DFT results

formula & symmetry & system & functional & remark & highest-frequency Γ mode without LO–TO splitting [cm⁻¹] \\
\hline
monoclinic SnCuLaS3 & P2_1/m & -1% biaxial strain parallel to (001) & PBEsol & without LO-TO splitting & 295 \\
rhombohedral Al5In2As4Sb3 & R3m & - & r2SCAN & without LO-TO splitting & 369 \\
orthorhombic AlIn3 & Cmmm & - & PET-MAD-S 1.6 (machine-learned potential) & without LO-TO splitting & 162 \\
rhombohedral Sc2N & R-3m & - & HSE06+D3(BJ) & without LO-TO splitting & 499 \\
cubic TiP & Fm-3m & - & HISS & without LO-TO splitting & 362 \\
Co3NCl2I & Pm & - & r2SCAN+rVV10 & without LO-TO splitting & 672 \\
Pb2Cd2S3Te & Cm & - & LDA & doubtful: it relaxed to a cell whose proportions differ from the given one's by over 8%; without LO-TO splitting & 233 \\
YOs2GeAs & I4mm & - & HSE03 & without LO-TO splitting & 299 \\
orthorhombic Sn3MgO4 & Amm2 & - & rVV10 & without LO-TO splitting & 545 \\
orthorhombic Ta2AlLuO8 & Imm2 & - & PET-OMat-S (machine-learned potential) & without LO-TO splitting & 833 \\
tetragonal ZnHgTe2 & P-4m2 & - & WC & without LO-TO splitting & 184 \\
tetragonal Ir2Hf2Ca & I4/mmm & - & HSE06 & without LO-TO splitting & 208 \\
hexagonal WC & P-6m2 & - & rev-vdW-DF2 & without LO-TO splitting & 614 \\
tetragonal FeLaGe3 & I4mm & - & SevenNet-0 (machine-learned potential) & without LO-TO splitting & 261 \\
MgZrIrCo & F-43m & - & LDA & without LO-TO splitting & 334 \\
IrPTe & P213 & - & LDA & without LO-TO splitting & 397 \\